First-principles data

| formula | space group | method | remark | energy of mixing ΔE_mix (reference states: LiCl and LiI, both in space group Fm-3m) [meV/atom] |
|---|---|---|---|---|
| ordered LiI0.875Cl0.125 | No. 225 | r2SCAN | doubtful: the cell and its end members may not have kept one structure | 26.63 |
| ordered LiI0.125Cl0.875 | No. 225 | PBE | doubtful: it includes the strain energy of another functional's geometry | 33.75 |